{"compound": "Fe5CoPd4", "space_group": "Pmmm", "method": "r²SCAN+rVV10", "density of states within about 0.4 eV of the Fermi level [states/eV per atom]": 0.724, "spin polarisation near the Fermi level [%]": -65.87, "largest spin moment on one atom [μB]": 3.318}
{"compound": "(1 0 0)-oriented BaAg2Al2 surface", "space_group": "P4/nmm", "system": "6.9 Å film", "method": "r²SCAN+SOC", "work function [eV]": 3.2}
{"compound": "(0 1 0)-oriented ordered PbS0.2Se0.4Te0.4 surface", "space_group": "I4mm", "system": "9.3 Å film", "method": "HSE06", "computed band gap [eV]": 1.2}
{"compound": "(1 0 0)-oriented BaCoRhGe2 surface", "space_group": "I-4m2", "system": "4.1 Å film", "method": "PBEsol", "work function [eV]": 4.3}
{"compound": "ScGaSi2O7", "space_group": "C2", "method": "TASK", "mean electron effective mass [electron masses]": 1.85}
{"compound": "PdAgS4", "space_group": "P2/c", "method": "HISS", "computed band gap [eV]": 0.0}
{"compound": "CuH6N2Br", "space_group": "C2/c", "system": "Zn replacing Cu, 1 in 4", "method": "HSE06+D3(BJ)", "computed widest gap near the Fermi level [eV]": 2.690, "computed gap between filled and empty levels [eV]": 0.000}
{"compound": "RbScGeCl6", "space_group": "P312", "method": "PBEsol", "remark": "doubtful", "mean electron effective mass [electron masses]": 7.69}
{"compound": "In2AlAs3", "space_group": "C2", "system": "(100) surface, 6.3 Å film", "method": "PET-OMat-S+D3(BJ) (machine-learned potential)", "surface energy [J/m²]": 0.8}
{"compound": "NaP2SbS6", "space_group": "P21", "system": "Se substituting for S (site 5 of 6), 1 in 24", "method": "r2SCAN", "computed widest gap near the Fermi level [eV]": 2.441, "computed gap between filled and empty levels [eV]": 2.441}
{"compound": "Sc6Te3S2", "space_group": "C2", "method": "SCAN+rVV10", "volume [Å³ per atom]": 23}
{"compound": "Sc3RuAg2", "system": "film with its surfaces parallel to the (110) planes, about 9 Å thick (on the ordered crystal's own axes), with Cu for the outermost Ag", "method": "r2SCAN", "density of states within about 0.2 eV of the Fermi level [states/eV per atom]": 0.795}
{"compound": "RuAsO4", "space_group": "I41md", "system": "N replacing O (next to 2 As and 1 Ru), 1 in 16", "method": "r²SCAN+D3(BJ)-ATM", "density of states within about 0.4 eV of the Fermi level [states/eV per atom]": 0.362}
{"compound": "SrAu3Ge", "space_group": "C2/m", "system": "neutral Sr interstitial, 30-atom cell", "method": "r2SCAN", "largest shift of a host atom [Å]": 0.735}
{"compound": "(1 0 1)-oriented Ti5AlSb2 surface", "space_group": "I4/mcm", "system": "4.6 Å film", "method": "r2SCAN", "mean distance to the nearest neighbour [Å]": 2.694, "distance between the film's outermost nuclei [Å]": 3.432, "shortest distance between two atoms [Å]": 2.561}
{"compound": "(0001)-oriented Sr3IrN3 surface", "space_group": "P63/m", "system": "5.2 Å film", "method": "r2SCAN", "mean distance to the nearest neighbour [Å]": 2.176, "distance between the film's outermost nuclei [Å]": 2.682, "shortest distance between two atoms [Å]": 1.859}